First-principles data

Task: estimate the DFT (r2SCAN) result for Ga4InCa5 (space group P4/mmm).
Answer: elastic stiffness C11 60.0 GPa, elastic stiffness C12 30.2 GPa, elastic stiffness C13 32.7 GPa, elastic stiffness C33 58.1 GPa, elastic stiffness C44 44.5 GPa and elastic stiffness C66 44.2 GPa